First-principles data

cubic CsK2Sb | HSE06 + SOC | undoped conductivity σ divided by scattering time τ at 900 K: 0.00049 ×10¹⁸ per Ω m s